First-principles data

formula & space group & system & functional & remark & result \\
\hline
rhombohedral Pd₄Fe & R3̄m, #166 & Cr_Fe center, 25% Cr doping & DFT-PBE & doubtful & relative change in mean atomic volume 0.227 % \\
hexagonal ZrCl₃ & P6₃/mcm, #193 & Hf_Zr center, 25% Hf doping, +1.6% biaxial strain in the (0001) plane & r2SCAN+rVV10 & doubtful & average DOS within approximately ±0.4 eV of the Fermi level 0.563 states/eV per atom \\
Sn3S2Te3Se & - & sheet & DFT-PBEsol & - & average nearest-neighbor distance 2.709 angstrom; out-of-plane distance between the outermost atoms 3.605 angstrom; unit-cell parameter a 6.727 angstrom; cell length b 11.64 angstrom; Se–neighbour distance averaged over the 3 closest atoms 2.702 angstrom; Te–neighbour distance averaged over the 3 closest atoms 2.907 angstrom \\
Ga2PBi & R3m & (11-20) surface, 6.3 Å film & AM05 & doubtful: it includes the strain energy of another functional's geometry & surface energy σ 0.42 J m-2 \\
(001) orthorhombic MoTi₂Si₆ surface & C222, #21 & film thickness 13.0 Å & MACE-MPA-0 (machine-learned potential) & - & surface energy σ 1.71 J m-2 \\
hexagonal ordered Y₅Ge₁.₅Si₁.₅ & P6̄2m, #189 & neutral V_Y center (next to 3 Ge), 32 atoms per supercell & DFT-PBE & - & average DOS within approximately ±0.4 eV of the Fermi level 0.685 states/eV per atom \\
(100) orthorhombic WTa₂ surface & Fmmm, #69 & film thickness 6.4 Å & DFT (LDA) & - & electron work function 3.59 eV \\
TaSiC2 & P3m1 & - & DFT-PBE & without LO-TO splitting & maximum zone-center phonon frequency (no LO-TO splitting) 712 1/cm \\